DFT results

wurtzite GaN [P63mc], Ca on Ga's site next to Mn on Ga's site, charge -1, spin 2, about Cs symmetry, nucleus: N with 1 Mn at 1.87 Å, 2 Ga at 1.91 Å and 1 Ca at 2.26 Å, 1.87 Å from the atom with the most spin by PBEsol on HSE06 geometries → a_iso(¹⁴N) 0.81 MHz, axial part b of the ¹⁴N hyperfine interaction (A∥ = a_iso + 2b) -1.40 MHz, ¹⁴N quadrupole coupling constant e²qQ/h -1.84 MHz, Voronoi spin population of the atom 0.039 electrons
Si-doped tetragonal Hf0.75Zr0.25O2 (P42/nmc) with 3.12% of the cation sites substituted, cell and ions relaxed to zero stress, single Hf23Zr8SiO64 SQS cell by HSE06 on r2SCAN+rVV10 geometries (remark: the same calculation in r2SCAN+rVV10 missed its lab check; the tetragonal cell is distorted, and is tetragonal only on average) → total energy relative to the ferroelectric orthorhombic phase (Pca21) 8.5 meV per formula unit
Mo [Im-3m], adsorbed atomic Br on the (110) surface, unreconstructed, with the step along [1-11], on the vicinal (5 4 -1) surface with terraces 11.5 Å wide, one Br per 8.1 Å of step, with Br at the step, bonded to 2 Mo of the step's edge and 1 Mo of the terrace by PBEsol (remark: converged only to about 0.04 eV) → change in work function (Φ − Φ_clean) -0.05 eV
nickel disilicide [Fm-3m], randomly distributed substitutional Al on Si sites, 2.9 defects per 100 lattice sites, i.e. 4% of the Si sublattice, static lattice, directionally averaged by PBEsol + Kubo-Greenwood (remark: over 15% unsure, as the sampled cells differ; the extrapolation to zero broadening is over 20% unsure) → electrical resistivity in the T → 0 limit 6.3 micro-ohm cm, concentration-normalised residual resistivity of the defects 2.2 μΩ cm per % of sites
fourth transition state in the aqueous cleavage of the Si-Si bond of SiF3-Si(SiH3)(GeH3)2 (a cluster model of SiGe) by HF2⁻, 3 further explicit waters, etchant at 1 mol/L, associative path; at this point: Si-O forms and H transfer by ωB97M-V/SMD//B3LYP-D4 → IAO atomic charge at the Si centre 2.09 e, partial charge on the leaving silicon from intrinsic atomic orbital analysis -0.42 e, Wiberg bond order of the Si–O bond being formed 0.04
zinc-blende Ge0.5Si0.5, Co_Si, ordered approximant, 1×10²⁶ neutral defects/m³, unpaired electrons per defect: 1 by r2SCAN + T-matrix and Boltzmann transport (remark: this method missed its lab check; leaves out scattering by the defect's spin or reorientation; rough, as its electronic state depends on the k-points; the real, disordered material conducts heat much less well) → κ_L (300 K, boundary MFP 20 nm) 6.98 W/mK, κ_L (300 K, boundary MFP 100 nm) 12.8 W/mK, κ_L (300 K, boundary MFP 1000 nm) 19.1 W/mK
Cl–H bond scission in HCl* to give Cl* and H* on Si-terminated tetragonal WSi2(112) in the presence of 12.1 preadsorbed F per nm², simulation cell of 1.24 nm² in the surface plane by harmonic transition-state theory on optB88-vdW//rev-vdW-DF2 (remark: the same calculation in rev-vdW-DF2 missed its lab check on clean surfaces' barriers; the surface itself rearranges; the layer has a lower arrangement that the search missed; the layer rearranges into a higher form than its reference, and a lower one may exist; the search may have missed a lower arrangement of the layer; may include a further rebuilding of the surface; the saddle is mainly another motion than the bond's breaking) → log10 of the rate constant of the forward reaction in s⁻¹ at 200 °C 3.6, log10 of the rate constant of the forward reaction in s⁻¹ at 300 °C 5.0, log10 of the rate constant of the forward reaction in s⁻¹ at 400 °C 6.1
F-exchanged Ge(111):H (one H per top Ge atom) with 2.4 H per nm² converted to F, removal of one surface atom as GeF2(g), lateral cell area of 1.25 nm² by HSE06//r2SCAN+rVV10 (remark: not checked against measurements; an upper bound) → energy cost of removal at the easiest site found, with any ligands abstracted from the surface 3.84 eV
antimonselite (antimony(III) selenide), H_i by r2SCAN+rVV10 with HSE06 band edges (remark: a lower state may be missing) → transition level (−/+) above E_v 0.96 eV, transition level (−/+) below E_c 0.46 eV
ruthenium metal [P63/mmc], pair of substitutional manganese (replacing ruthenium) and interstitial nitrogen atoms, 96-site supercell, pair separation 3.35 Å, 3 common host neighbors, N coordinated by 6 Ru by r2SCAN (remark: not checked against measurements; the functionals find different magnetic states) → binding energy of the complex (positive if association is favoured) 0.135 eV
amorphous In-Ga-Zn oxide (In:Ga:Zn = 4:1:1), H atom (neighbours Zn at 1.64 Å (which has 3 O), In at 1.95 Å (5 O); nearest O at 2.35 and 2.77 Å) at an O vacancy with one H 2.6 Å away (charge -1; as H on metal; the missing O was bonded to 3 In and 1 Zn; the metals nearest to the vacant site are Ga at 1.7 Å, In at 1.7 Å, In at 2.5 Å, In at 2.9 Å and Zn at 3.2 Å) by HSE06 on r2SCAN geometries (remark: such values missed their lab check, which had only other elements; a learned potential made the glass; metals trap two of the electrons, and in HSE06 such forms are almost never as stable as charge +1) → ²H quadrupolar coupling constant (C_Q) 0.070 MHz, quadrupole asymmetry parameter η 0.18
o-hafnium dioxide [Pca21], V_O–C_O center, charge -4, at a 3-fold site of O, C1 symmetry, local vibrational mode: the only one, mainly a stretch of Hf-C by HSE06 at r2SCAN's lattice (remark: its lab check passed, but had no case like this) → ω_harm 847 cm^-1
monoclinic zirconium oxide, H_i–Nb_Zr center, charge-state-specific ground-state geometry by HSE06 (remark: the supercell may bias an open shell's anisotropy; not checked against measurements) → lowest principal elastic dipole moment at charge -1 and E_F = E_v (positive sign: defect expands the lattice) -6.2 eV, middle eigenvalue of the elastic dipole tensor, charge state -1, E_F at the valence band maximum (positive for lattice expansion) 1.7 eV, largest principal value of the elastic dipole tensor in charge state -1 with the Fermi level at the VBM (positive for lattice expansion) 4.5 eV
scandium trialuminide [Pm-3m], AuCu₃-type structure, shear strain on (001) in [110], with all other stresses allowed to relax by r2SCAN → linear-elastic shear modulus 87 GPa
initially bare Rh(111), after adsorbing 8.0 Br per nm², removal of one surface atom as RhBr3(g), 0.75 nm² cell by rev-vdW-DF2//r2SCAN+rVV10 (remark: not checked against measurements; an upper bound; r2SCAN+rVV10's magnetism here may be an artefact) → energy cost of removal at the easiest site found, with any ligands abstracted from the surface 5.04 eV
alpha-aluminium oxide [R-3c], V_Al–Hf_Al center, charge +2, spin 2, about C1 symmetry, nucleus: Al with 6 O at 1.82 to 1.95 Å, 1.95 Å from the atom with the most spin, mean of 2 alike by HSE06 (remark: the ground state is unsure; the isotropic part lacks core polarization) → isotropic ²⁷Al HFCC -8.94 MHz, ²⁷Al dipolar hyperfine coupling b (A_∥ = a_iso + 2b) -0.35 MHz
the reaction Ni(iPr-amd)2* → Ni(iPr-amd)* + iPr-amd* on Al/Ni-terminated NiAl(110) precovered with 2.4 CH3 per nm², 1.64 nm² cell, iPr-amd: N,N'-diisopropylacetamidinate by harmonic transition-state theory on rev-vdW-DF2 (remark: this method missed its lab check on clean surfaces' barriers; only an estimate, as no saddle converged; may be too fast, as any rise to the separated fragments isn't counted) → log10 of the rate constant of the forward reaction in s⁻¹ at 200 °C 6.9, log10 of the rate constant of the forward reaction in s⁻¹ at 300 °C 8.0, log10 of the rate constant of the forward reaction in s⁻¹ at 400 °C 8.7
N dangling-bond defect (two Si back bonds) near the nitrogen-incorporated SiO2/Si(110) interface, 0.3 Å into the amorphous SiO2 from interface 2, total charge 0, reaction: N-H + H′2 → N-H′ + HH′ by HSE06 (remark: one path at one site in one model; this method missed its lab check) → activation energy of the forward reaction 3.21 eV, reverse activation energy 3.21 eV, ΔE = E_final − E_initial 0.00 eV
CH3CHCH3* → CH3CCH3* + H* on the Ni/Si-terminated NiSi(010) surface (lattice parameters b < a < c) by harmonic transition-state theory on RPBE//rev-vdW-DF2 → log10 of the rate constant of the forward reaction in s⁻¹ at 200 °C 1.4, log10 of the rate constant of the forward reaction in s⁻¹ at 300 °C 3.5, log10 of the rate constant of the forward reaction in s⁻¹ at 400 °C 5.0, 300 °C reverse rate constant per site at unit coverages, log10(k/s⁻¹) 4.7
non-crystalline In-Zn oxide of metal composition In:Zn = 1:2, O atom (bonded to 2 In and 2 Zn; 2.99 Å from the defect) at interstitial H (charge -1; as H on metal; nearest metals Zn at 1.6 Å, Zn at 1.8 Å, Zn at 2.5 Å, In at 2.9 Å and Zn at 3.3 Å) by LAK on r2SCAN geometries (remark: such values missed their lab check; a learned potential made the glass; usually not the lowest form at this charge) → ¹⁷O NMR quadrupolar coupling parameter C_Q 1.35 MHz
the gas-phase ligand exchange Sn(N(CH3)2)4 + Zn(C2H5)2 → Sn(N(CH3)2)3(C2H5) + Zn(N(CH3)2)(C2H5) by transition-state theory with Eckart tunneling on ωB97M-V//ωB97X-D3(BJ) (remark: not checked against measurements; overstated, as the saddle lies below the reactants) → log10 k_HPL at 100 °C (k in cm³/molecule/s) -15.7, log10 k_HPL at 200 °C (k in cm³/molecule/s) -15.8, log10 k_HPL at 300 °C (k in cm³/molecule/s) -15.9, log10 k_HPL at 400 °C (k in cm³/molecule/s) -15.9
rutile germanium oxide, Ba_Ge by DD-RSH-CAM (remark: the host's gap may be too wide) → acceptor level (−/0) above E_v 2.32 eV, acceptor level (−/0) below E_c 2.87 eV, double acceptor level (2−/−) above E_v 2.88 eV, double acceptor level (2−/−) below E_c 2.31 eV
aluminum nitride, V_N–Hf_Al center, charge +1, spin 1/2, about Cs symmetry, nucleus: N with 4 Al at 1.87 to 1.90 Å, 3.61 Å from the atom with the most spin, mean of 2 alike by HSE06 → PAW-sphere p spin population of the atom 0.036 electrons
zircon-type hafnium orthosilicate, Y_Hf–F_O center, charge +1, spin 1/2, about Cs symmetry, nucleus: F with 1 Si at 1.66 Å, 1 Y at 2.30 Å and 1 Hf at 2.51 Å, part of the defect, 4.33 Å from the atom with the most spin by HSE06 (remark: in a test radical the isotropic part was over 25% off the all-electron value) → ¹⁹F isotropic hfc constant -0.47 MHz, axial component b of the fluorine-19 hyperfine interaction (A∥ = a_iso + 2b) 0.79 MHz
GaAlAs2 (space group P-4m2) in which Cd replaces 6.25% of the Ga atoms (6.8×10²⁰ cm⁻³), ordered alloy, periodically repeated neutral dopants, lattice constants fixed at the undoped r2SCAN values, no SOC by HSE06 on r2SCAN geometries (remark: this method missed its lab check) → BM shift (undoped host, RBA, same hole density p) 0.254 eV, m_opt (pristine host, rigid-band model, equal hole density) 0.470 m0, rigid-band unscreened plasma energy of the pristine host at equal hole density 1.42 eV
a-InGaZnO (In:Ga:Zn = 2:1:3), 12 non-hydroxyl O atoms (those within 4 Å of the defect) at interstitial H (charge +1; as a hydroxyl; nearest metals Zn at 2.6 Å, Ga at 2.8 Å, In at 2.8 Å, In at 2.8 Å and Ga at 2.9 Å) by r2SCAN (remark: not checked against measurements; a learned potential made the glass; includes a lasting rearrangement of the glass; without the cell's charged background, about 0.2 eV higher per unit of positive charge) → site-averaged initial-state O 1s CLBE shift relative to the same sites without the defect -0.10 eV
ordered Mg0.75Cd0.25Te [P-43m], Ru_Mg, ordered alloy, chemical potentials referenced to the elemental phases by r2SCAN+rVV10 with HSE06 band edges (remark: not checked against measurements) → formation energy for E_F in the middle of the band gap 4.21 eV, defect charge state q (E_F at midgap) 0.00 e
dried a-SiO2 slab with a free OH coverage of 1.4 nm⁻² and strained Si exposed at the surface, C atom (bonded to 3 H and N; one of 8 alike) of intact adsorbed Zr(NMe2)4, surface coverage 0.69 nm⁻² by PBEsol ΔSCF on r2SCAN+rVV10 geometries (remark: its lab check passed, but had no case like this; one small patch, and a learned potential made the glass; the surface is metastable, as it has a lower form) → E_B(C 1s) (adsorbate-free surface E_vac = 0, calibrated to one experimental line) 291.64 eV
GaEt3 on bare Ta(110), coverage 0.81 per nm², reacted: split into GaC2H5 (on Ta), C2H5 (on Ta), C2H4 (on Ta) and H (on Ta), 2 Ga-C and 1 C-H bonds opened by vdW-DF2 (remark: the same calculation in r2SCAN+rVV10 missed its lab check; other products may be lower) → energy of reactive adsorption from the gas phase, negative for exothermic adsorption -2.78 eV
non-crystalline Ga-Zn oxide of metal composition Ga:Zn = 1:2, O atom (neighbours Zn at 1.86 Å (which has 4 O), Zn at 1.88 Å (4 O), Zn at 1.91 Å (4 O)), pristine structure from quench run 5, 1 eV line broadening, absolute energy scale set by the measured peak of ZnO by LAK with a full core hole on r2SCAN geometries (remark: not checked against measurements; a learned potential made the glass) → O K-edge XANES peak height (absolute cross section, peak 1 of 5) 0.94 Mb, σ_abs at O K-edge peak 2 of 5 0.91 Mb, photoabsorption cross-section σ at the 3rd of 5 O K-edge peaks 0.56 Mb, oxygen K-edge X-ray absorption cross section at peak 4 of 5 0.42 Mb, oxygen K-edge X-ray absorption cross section at peak 5 of 5 0.45 Mb
non-crystalline In-Ga oxide of metal composition In:Ga = 1:2, O atom (bonded to 3 Ga at 1.84 to 2.00 Å), defect-free, melt-quenched sample 8 by r2SCAN with semicore states (remark: such values missed their lab check; a learned potential made the glass) → ¹⁷O NMR quadrupolar coupling parameter C_Q 5.75 MHz
a-InGaZnO (In:Ga:Zn = 5:1:6), O atom (bonded to 3 In and 1 Zn; 3.88 Å from the defect) at interstitial H (charge +1; as a hydroxyl; nearest metals Zn at 2.4 Å, In at 2.5 Å, In at 2.6 Å, In at 2.7 Å and In at 3.0 Å) by LAK on r2SCAN geometries (remark: such values missed their lab check; a learned potential made the glass; the structure isn't a minimum in HSE06) → ¹⁷O NMR quadrupolar coupling parameter C_Q -1.98 MHz